Simulation summary

1. bare (111)-oriented gold surface, ordered monolayer of the phosphonic acid C6H2F5O3P (R-PO(OH)2 → RPO3H* + ½ H2, R = pentafluorophenyl), grafting density 3.43 molecules/nm², 2 per simulation cell: rev-vdW-DF2 (remark: this kind of calculation missed its lab check; such tilts were far too large; without the herringbone reconstruction) average chain tilt angle with respect to the surface normal 14.5 deg
2. bare hexagonal La2O3(0001), ordered monolayer of the amine C8H19N (R-NH2 → RNH2*, R = octyl), 2.99 molecules per nm², 2 per cell: rev-vdW-DF2 (remark: this kind of calculation missed its lab check; such tilts were far too large) average chain tilt angle with respect to the surface normal 58 deg
3. bare (110)-oriented tantalum surface, ordered monolayer of the phosphonic acid C11H23O3P (R-PO(OH)2 → RPO3H* + ½ H2, R = undec-10-enyl), grafting density 5.21 molecules/nm², 2 per simulation cell: rev-vdW-DF2 (remark: this kind of calculation missed its lab check; such tilts were far too large) average chain tilt angle with respect to the surface normal 18.5 deg
4. bare (111)-oriented silver surface, ordered monolayer of the carboxylic acid C12H22O2 (R-COOH → RCOO* + ½ H2, R = undec-10-enyl), grafting density 3.97 molecules/nm², 2 per simulation cell: rev-vdW-DF2 (remark: this kind of calculation missed its lab check; such tilts were far too large) average chain tilt angle with respect to the surface normal 46.5 deg
5. uncoated wurtzite-phase ZnO (10-10), ordered monolayer of the amine C18H39N (R-NH2 → RNH2*, R = octadecyl), grafting density 4.47 molecules/nm², 3 per simulation cell: rev-vdW-DF2 (remark: this kind of calculation missed its lab check; such tilts were far too large) average chain tilt angle with respect to the surface normal 40 deg
6. bare anatase TiO2(101) slab, ordered monolayer of the carboxylic acid C7H5F9O2 (R-COOH → RCOO* + H*, R = 1H,1H,2H,2H-perfluorohexyl, H* on a surface anion), grafting density 2.07 molecules/nm², 2 per simulation cell: rev-vdW-DF2 (remark: this kind of calculation missed its lab check; such tilts were far too large) average chain tilt angle with respect to the surface normal 72.5 deg
7. bare RuAl(110), ordered monolayer of the thiol C8H18S (R-SH → RS* + ½ H2, R = octyl), 5.32 molecules per nm², 2 per cell: rev-vdW-DF2 (remark: this kind of calculation missed its lab check; r2SCAN+rVV10's magnetism here may be an artefact; such tilts were far too large) average chain tilt angle with respect to the surface normal 19 deg